Simulation summary

[r²SCAN] Ti2PSe2 (P-3m1): crystallographic density Dx = 4.70 g/cm^3, energy relative to competing phases = 18 meV atom⁻¹, cohesive energy (E_coh) = 4.85 eV atom⁻¹, DOS at EF = 0.39 per eV per atom
[r²SCAN+rVV10] Cs2La2S3 (P-3m1): crystallographic density Dx = 4.15 g/cm^3, energy relative to competing phases = 32 meV atom⁻¹, cohesive energy (E_coh) = 4.68 eV atom⁻¹, DOS at EF = 0.40 per eV per atom
[r²SCAN] Zn2TiGeN4 (I-4): crystallographic density Dx = 5.44 g/cm^3, energy relative to competing phases = 26 meV atom⁻¹
[r²SCAN] lithium trivanadate (P21/m): crystallographic density Dx = 3.54 g/cm^3, energy relative to competing phases = -12 meV atom⁻¹, cohesive energy (E_coh) = 5.68 eV atom⁻¹
[r²SCAN] Ag3Zn (Pm-3m): crystallographic density Dx = 9.81 g/cm^3, cohesive energy (E_coh) = 2.53 eV atom⁻¹, DOS at EF = 0.262 per eV per atom
[r²SCAN] Ti4V2Ga2Ge4C3 (C2): crystallographic density Dx = 6.08 g/cm^3, energy relative to competing phases = 114 meV atom⁻¹, cohesive energy (E_coh) = 5.33 eV atom⁻¹, DOS at EF = 0.37 per eV per atom
[r²SCAN] LaY2S4 (Cmcm): crystallographic density Dx = 4.39 g/cm^3, energy relative to competing phases = 9 meV atom⁻¹, cohesive energy (E_coh) = 5.86 eV atom⁻¹, DOS at EF = 0.23 per eV per atom
[r²SCAN] Cd3BeO4 (P-43n): crystallographic density Dx = 6.96 g/cm^3, energy relative to competing phases = 190 meV atom⁻¹, cohesive energy (E_coh) = 3.79 eV atom⁻¹